* Na3AsS4 (space group P-421c): DFT (r2SCAN) formation energy -0.9 eV per atom
* Cs2PtBr4 (cesium platinum bromide) (space group P4/mmm, tetragonal): r²SCAN+rVV10 formation energy -1.3 eV per atom
* RbSb2Br7 (space group P-1, triclinic): r²SCAN+rVV10 formation energy -1.0 eV per atom
* cubic Laves phase YbCo2: DFT (r2SCAN) formation energy -0.1 eV per atom
* Mo-Cu-Ga compound Mo2CuGa5 (space group P-4m2, tetragonal): DFT (r2SCAN) formation energy -0.2 eV per atom
* Sb5O7F (space group C2/m): r²SCAN+rVV10 formation energy -1.5 eV per atom
* Y4O4Te3 (space group Amm2): DFT (r2SCAN) formation energy -2.9 eV per atom
* Yb3OSF5 (space group Pm, monoclinic): DFT (r2SCAN) formation energy -3.7 eV per atom